According to r²SCAN+rVV10, the (101̄2) facet of Bi3 In3 Zr10 (No. 189) has a surface energy σ of 1.63 J m⁻². According to r²SCAN+rVV10, the (022̄1) facet of Ca1 In4 Y3 (No. 166) has a surface energy σ of 1.12 J m⁻². At the r2SCAN level, the (011) facet of Pd4 Te1 (No. 43) shows a surface energy σ of 1.01 J m⁻². According to r²SCAN+rVV10, the (010) facet of Ag1 Bi1 Pd3 (No. 11) has a surface energy σ of 1.28 J m⁻².